## HfZrVS6 in R3
optB88-vdW results
magnetic moment per atom: 0.11 μB per atom

## strontium hafnium ruthenium oxide Sr₄Hf₃RuO₁₂ in P4/mmm, lattice parameters set to Ba₄Hf₃RuO₁₂ values
BEEF-vdW results
DOS within ~0.4 eV of E_F: 0.134 states/eV per atom
electron spin polarization in an energy window around E_F: -50.84 %
maximum spin magnetic moment on a single atom: 1.564 μ_B

## hafnium titanium zirconium telluride HfTiZr₂Te₈ in C2
vdW-DF3-opt2 results
DOS within ~0.4 eV of E_F: 0.397 states/eV per atom

## iridium palladium silicide IrPdSi₂ in Pmc2₁
DFT (PBEsol) results
remark: doubtful: the average over energy may be far from the value at the Fermi level itself, and can even change the other way
DOS within ~0.2 eV of E_F: 0.214 states/eV per atom